{"formula": "B2 cesium chloride", "case": "(110) facet, 11.5 Å thick", "xc": "DFT (PBEsol)", "valence band maximum below the vacuum level [eV]": 5.44, "observed": "CsCl (Pm-3m): ionisation energy = 7.71 eV (photoelectric threshold)"}
{"formula": "BiSbTe3", "sg": "P2/m, #10", "case": "ultrathin sheet, thickness 1 layer", "xc": "DFT (PBE)", "valence band maximum below the vacuum level [eV]": 5.11}
{"formula": "AlGaTe2", "sg": "P3m1, #156", "case": "ultrathin sheet, number of layers: 3", "xc": "PBE+D3", "remark": "doubtful", "valence band maximum below the vacuum level [eV]": 4.81}
{"formula": "BiSbSeTe2", "sg": "R3m, #160", "case": "ultrathin sheet, thickness 1 layer", "xc": "DFT (r2SCAN)", "remark": "doubtful", "valence band maximum below the vacuum level [eV]": 5.23}
{"formula": "ScSbSe2Te", "sg": "R3m, #160", "case": "ultrathin sheet, number of layers: 2", "xc": "SCAN", "remark": "doubtful", "valence band maximum below the vacuum level [eV]": 3.85}
{"formula": "In3As2Sb", "sg": "P3m1", "case": "(11-20) surface, 6.6 Å film", "xc": "DFT (PBEsol)", "valence band maximum below the vacuum level [eV]": 4.82}
{"formula": "Zn3MgS4", "sg": "Pmn21, #31", "case": "(100) facet, 3.8 Å thick", "xc": "PBE+D3(BJ)", "valence band maximum below the vacuum level [eV]": 6.22}
{"formula": "AgSrSeF", "sg": "P4/nmm, #129", "case": "(100) facet, 10.5 Å thick", "xc": "DFT (PBE)", "valence band maximum below the vacuum level [eV]": 3.79}
{"formula": "HfSSe", "sg": "P3m1, #156", "case": "ultrathin sheet, number of layers: 2", "xc": "hybrid DFT (HSE06)", "remark": "doubtful", "valence band maximum below the vacuum level [eV]": 6.18}
{"formula": "CdHgSTe", "sg": "P3m1, #156", "case": "(11-20) facet, 8.7 Å thick", "xc": "DFT (PBEsol)", "valence band maximum below the vacuum level [eV]": 5.40}
{"formula": "orthorhombic barium fluoride", "sg": "Pnma, #62", "case": "(010) facet, 6.2 Å thick", "xc": "DFT (PBE)", "valence band maximum below the vacuum level [eV]": 6.65}
{"formula": "In4AlSb5", "sg": "Imm2", "case": "(100) surface, 4.6 Å film", "xc": "DFT (PBEsol)", "valence band maximum below the vacuum level [eV]": 4.88}
{"formula": "AlBN2", "sg": "P3m1, #156", "case": "(11-20) facet, 7.1 Å thick", "xc": "DFT (r2SCAN)", "valence band maximum below the vacuum level [eV]": 5.12}
{"formula": "W2MoS5Se", "sg": "Cm", "case": "sheet, 1 layer", "xc": "PBE+D3(BJ)", "remark": "doubtful", "valence band maximum below the vacuum level [eV]": 5.74}
{"formula": "Al2PSb", "sg": "R3m, #160", "case": "(11-20) facet, 4.1 Å thick", "xc": "DFT (PBE)", "valence band maximum below the vacuum level [eV]": 5.53}
{"formula": "ScYN2", "case": "thin film exposing the (110) face, t_film ≈ 10 Å, surface ∥ parent {100}_cubic, outermost Y → In", "xc": "DFT (LDA)", "valence band maximum below the vacuum level [eV]": 4.64}